cubic indium(III) oxide, substitutional Zr on the In site adjacent to the F interstitial (Zr_In–Fᵢ), charge +1, spin 1/2, on the In site with 6 O at a mean 2.19 Å, about C1 symmetry, nucleus: F with 1 Zr at 2.09 Å, 1 In at 2.17 Å and 1 O at 2.23 Å, part of the defect, 2.23 Å from the atom with the most spin | HSE06 (remark: a lower, rearranged state exists; in a test radical the isotropic part was over 25% off the all-electron value) | isotropic ¹⁹F hyperfine coupling constant 147 MHz | ¹⁹F axial hyperfine parameter (A∥ − a_iso)/2 142 MHz
hafnia (HfO₂) in Pca2₁, substitutional F on the O site adjacent to substitutional F on the O site (F_O–F_O), charge +1, spin 1/2, on the O site with 3 Hf at a mean 2.10 Å and the O site with 3 Hf at a mean 2.10 Å, about C1 symmetry, nucleus: F with 3 Hf at 2.17 to 2.34 Å, part of the defect, 2.17 Å from the atom with the most spin | PBEsol on HSE06 geometries (remark: this charge is never the stable one; the electron may be partly the host's own; in a test radical the isotropic part was over 25% off the all-electron value) | isotropic ¹⁹F hyperfine coupling constant 13.5 MHz | ¹⁹F axial hyperfine parameter (A∥ − a_iso)/2 4.61 MHz